We ran r2SCAN+rVV10 on 1L SnSiSSe (SnS-type, top Si/Se, bottom Sn/S) (lowest form kept from a search in a 2×2 cell, on the polar form's lattice, space group P1) (remark: not checked against measurements; the gap closes away from the polar form, so it's sensitive to the k-mesh; only roughly relaxed, and may have returned to the polar or another known form) and found that its ΔE vs. the polar structure is -100.00 meV per 4-atom cell. When 6-atom Nb nucleus on a substrate-free MoS2 monolayer with one S vacancy for every 16 top S sites (lowest form found, unreacted with the surface) is calculated with DFT-PBEsol (remark: the same calculation in r2SCAN+rVV10 missed its lab check; rests on an intact structure that is metastable against reacting with the surface), the E/atom above the bulk metal is 1.74 eV. We ran harmonic transition-state theory on optB88-vdW//rev-vdW-DF2 on the reaction MoO2(acac)2* + H* → MoO2(acac)* + Hacac* on Mo(321) precovered with 7.8 H per nm² (1.67 nm² cell, Hacac: acetylacetone (enol), acac: acetylacetonate) (remark: the same calculation in rev-vdW-DF2 missed its lab check on clean surfaces' barriers; the barrier may be far too high, as the path may not begin at the reactant's lowest pose; DFT didn't follow the whole path; may be too fast, as any rise to the separated fragments isn't counted) and found that its log10 of the forward rate constant in s⁻¹ at 200 °C, per site at unit coverages is -2.8, its log10 of the forward rate constant in s⁻¹ at 300 °C, per site at unit coverages is 0.0 and its log10 of the forward rate constant in s⁻¹ at 400 °C, per site at unit coverages is 2.0. We ran r2SCAN+rVV10 with HSE06 band edges on Ga replacing Mo in α-MoTe2 (remark: a charge may not be stable; this method missed its lab check) and found that its charge-state transition level (0/−) referenced to the VBM is 0.64 eV, its charge-state transition level (0/−) under the CBM is 0.55 eV, its charge-state transition level (−/2−) referenced to the VBM is 0.97 eV and its charge-state transition level (−/2−) under the CBM is 0.22 eV. We ran ωB97M-V//PBE0-D3(BJ) on the gas-phase reaction RhCl(PF3)2 + SiH4 → RhH(PF3)2 + SiH3Cl (remark: not checked against measurements) and found that its Gibbs free energy change of the reaction at 298 K and 1 bar is -3 kJ mol⁻¹, its Gibbs free energy change of the reaction at 500 K and 1 bar is -9 kJ mol⁻¹ and its Gibbs free energy change of the reaction at 700 K and 1 bar is -16 kJ mol⁻¹. When HF2⁻-induced rupture of the Ge–Ge bond in the model germanium cluster Ge(GeH3)2(OH)-GeH3 in water with NH4⁺ present (3 further explicit waters, etchant at 1 mol/L, its parts already together, direct path with no adduct) is calculated with PBE0-D3(BJ)/SMD//B3LYP-D4 (remark: this method missed its lab check), the G_rel of the reactant complex (RC) at 25 °C, with the infinitely separated reactants set to zero is 13.0 kJ mol⁻¹, the relative Gibbs free energy of transition state 1 at 25 °C (Ge–F bond making, Ge–Ge bond breaking and H transfer, separated reactants = 0) is 130.2 kJ mol⁻¹, the Gibbs free energy of the intermediate (bond cleaved, new group on the central atom) relative to the separated reactants at 25 °C is 117.6 kJ mol⁻¹, the Gibbs free energy of TS2 (2 H transfers) relative to the separated reactants at 25 °C is 127.3 kJ mol⁻¹ and the ΔG of the product complex vs. separated reactants (25 °C) is 28.6 kJ mol⁻¹. We ran r2SCAN+rVV10 on the band of the C-C stretch of CH3 bonded to C (mixed with the wag of SiH2 bonded to N and O; the lower in wavenumber of 2 such; 2 modes per cell) at the reacting site before the step O-H* + O-SiH2(NEt2)* → (O)2SiH2* + HNEt2 (earlier: SiH2(NEt2)2 binds at O-H and loses NEt2 as HNEt2) on amorphous InGaZnO4 surface with 6.9 OH groups per nm² (1.2 nm² cell) (remark: not checked against measurements; one small patch, and a learned potential made the glass) and found that its infrared intensity per cell for polarization perpendicular to the surface is 19 km/mol. We ran B2GP-PLYP-D3(BJ)//ωB97X-D3(BJ) on the gas-phase dissociative electron attachment e⁻ + Ge(OH)(iPr-amd) → Ge(iPr-amd)⁻ (rearranged) + OH (iPr-amd: N,N'-diisopropylacetamidinato) (remark: not checked against measurements) and found that its thermochemical threshold Eth(0 K) is 4.01 eV. We ran LAK on r2SCAN geometries on rutile GeO2 (P42/mnm) with W on 6.25% of the Ge sites (2.2×10²¹ cm⁻³) (periodic array of neutral dopants, at the undoped r2SCAN lattice, site symmetry mmm, no spin-orbit coupling) (remark: not checked against measurements; another form is close in energy, and other methods may prefer it) and found that its theoretical mean energy of the second-lowest majority-spin impurity band in the gap above the valence band edge is 2.87 eV, its theoretical second-lowest majority-spin gap impurity band minimum relative to the VBM is 2.77 eV, its theoretical top of the second-lowest majority-spin impurity band in the gap above the valence band edge is 2.93 eV, its fractional occupancy of the second-lowest impurity band in the band gap, majority spin is 100 %, its localisation on W of the next-to-lowest majority-spin impurity band in the gap is 70 % and its neighbor-atom character around W of the second-lowest in-gap impurity band in the majority-spin channel is 19 %. We ran harmonic transition-state theory on RPBE//rev-vdW-DF2 on the reaction SiH4* → SiH3* + H* on Ru(0001) precovered with 3.1 Me-amd per nm² (1.59 nm² cell, Me-amd: N,N'-dimethylacetamidinate) and found that its log10 of the site-normalized backward rate constant in s⁻¹ at unit coverages, 300 °C is 3.3. We ran rev-vdW-DF2 on Al(CH3)Cl2(ads) → Al(CH3)Cl(ads) + Cl(ads) on the Rh(100) surface (remark: this method missed its lab check) and found that its energy barrier for the surface reaction from the adsorbed initial state is 0.09 eV and its transition-state energy referenced to the vapor-phase reactant is -2.25 eV. When Ta on Al's site in α-Al2O3 [R-3c] (charge 0, spin 1, about C3 symmetry, nucleus: Ta with 6 O at 2.04 to 2.12 Å, part of the defect and with the most spin) is calculated with r2SCAN on HSE06 geometries (remark: transition-metal guests' couplings missed their lab check; the orbital term is left out, and may be large; the isotropic part lacks core polarization; in a test radical the isotropic part was over 25% off the all-electron value), the dipolar hyperfine coupling constant of ¹⁸¹Ta (T in A∥ = a_iso + 2T) is -26.9 MHz.